Calculated properties

Crystal	Symmetry	Method	G_VRH [GPa]	Young's modulus (Voigt–Reuss–Hill average) [GPa]	Elastic modulus C11 [GPa]	Elastic modulus C12 [GPa]	Elastic modulus C13 [GPa]	Elastic modulus C33 [GPa]
Fe8Pt	I4/mmm	PET-OMat-S (machine-learned potential)	74.21	192.0	214.9	122.3	126.5	213.7